Computed values

| crystal | case | theory | remark | trap energy E$_{T}$ − E$_{V}$ for the +2/+1 transition, with respect to the a-ZrO$_{2}$ valence band [eV] |
|---|---|---|---|---|
| interstitial O near the a-ZrO$_{2}$/a-Al$_{2}$O$_{3}$ interface | 5.3 Å from interface 1 in a-ZrO$_{2}$, bonded to 3 Zr for q = +2 and to 3 Zr for q = -2 | HISS | one site in one model; a metastable level in HSE06; the defect moves or rebonds away from this site; not converged with the cell's size; its depth differs with its charge; the same calculation in HSE06 missed its lab check | 1.29 |